First-principles data

Q: What does r²SCAN+rVV10 give for Pnma LaScO3(100) on F-43m YNiSb(110)?
A: The work of separation is 1.17 J/m², the minimum interfacial distance is 2.15 Å and the interface dipole potential is -0.55 eV.

Task: estimate the r²SCAN+rVV10 result for the Zr₉S₂(001) [I4₁/amd]/NaI(100) [Fm-3m] interface.
Answer: minimum interfacial distance 2.98 Å and interface dipole potential 0.90 eV

Task: estimate the r²SCAN with HSE06 band edges result for GaN(10-10) contacted by Pb (remark: this method failed its lab check).
Answer: Schottky barrier to the conduction band 1.12 eV and Schottky barrier to the valence band 2.03 eV
When Pb on GaN is measured, the Schottky barrier for electrons is 0.73 eV ((0001) face, laterally homogeneous, extrapolated to n=1, I/V).

Task: estimate the r²SCAN+rVV10 with HSE06 band edges result for Fm-3m LiH(100) on Cmce Ba2PdF6(100).
Answer: valence band discontinuity ΔEv (positive if higher in LiH) 2.40 eV and conduction band discontinuity ΔEc (positive if higher in LiH) 2.34 eV

Q: What does r²SCAN+rVV10 give for Pnma TiB(001) on P-6m2 WC(10-10)?
A: The work of separation is 4.87 J/m², the minimum interfacial distance is 1.59 Å and the contact potential difference is -1.89 eV.

Task: estimate the r2SCAN result for largely disordered Mg3V on amorphous HfO2 (remark: a learned potential made the glass; this method failed its lab check).
Answer: Φm,eff 3.382 eV

Q: What does r²SCAN+rVV10 give for Sb(0001) on SrVO3(110) (cubic perovskite structure)?
A: The work of separation is 0.40 J/m², the work of adhesion (lesser of the work of separation and twice the metal surface energy) is 0.40 J/m² and the equilibrium interface separation deq is 2.46 Å.

Q: What does r²SCAN+rVV10 give for P63/mcm Zr5Si3(0001) on P-3m1 SnSe2(0001)?
A: The minimum interfacial distance is 2.57 Å and the interface dipole potential is -2.66 eV.

Task: estimate the r²SCAN+rVV10 result for monolayer ZrS3 on Td-MoTe2.
Answer: work of separation without relaxation 0.275 J/m², interfacial separation d_int 3.369 Å, contact work function 4.704 eV and ΔE_vac on adding the sheet 0.162 eV

Task: estimate the r²SCAN+rVV10 result for the InSb(110) [F-43m]/CdZnTe₂(100) [P-4m2] [zincblende (110)] interface, fit 3.
Answer: work of separation 0.41 J/m², minimum distance across the interface 2.55 Å and interface dipole energy -0.16 eV

Task: estimate the r²SCAN with HSE06 band edges result for Ge(001) contacted by VSb₂ (remark: this method failed its lab check).
Answer: Schottky barrier to the conduction band 0.73 eV and Schottky barrier to the valence band -0.07 eV

Task: estimate the HSE06 result for Pt(001) contact on GaAs(001) with As replaced by Te at the interface (1.56×10¹⁴ atoms/cm²) (remark: the reference site may not be converged; a lone dopant may differ; an idealized interface; the same calculation in r2SCAN failed its lab check on Si and Ge).
Answer: interfacial segregation energy relative to bulk GaAs -1.34 eV